Computed values

HSE06 at r²SCAN's lattice predicts that F on C's site next to Sc on Si's site in 4H-SiC in P63mc (4H polytype, charge +1, Cs symmetry, atom: the defect's F, with 2 Si and 1 Sc as neighbours) has an Einstein wavenumber ν̃_E in the stiffest direction with the remaining atoms held fixed of 405 cm^-1.
r2SCAN gives the C_B–O_N complex in cubic BN in F-43m, no. 216 (charge -1, Cs symmetry, atom: the defect's C, with 2 N and 1 B as neighbours) an Einstein wavenumber ν̃_E in the stiffest direction with the remaining atoms held fixed of 1062 cm^-1, a middle principal Einstein frequency of the atom with the rest of the lattice held fixed of 1026 cm^-1 and an Einstein wavenumber along the softest principal axis (all other atoms fixed) of 658 cm^-1.
r2SCAN gives the Si_Al–V_Al complex in AlN (charge +1, C1 symmetry, atom: the defect's Si, with 4 N as neighbours) (remark: the ground state's spin is unsure) an Einstein wavenumber ν̃_E in the stiffest direction with the remaining atoms held fixed of 568 cm^-1, a middle principal Einstein frequency of the atom with the rest of the lattice held fixed of 537 cm^-1 and an Einstein wavenumber along the softest principal axis (all other atoms fixed) of 522 cm^-1.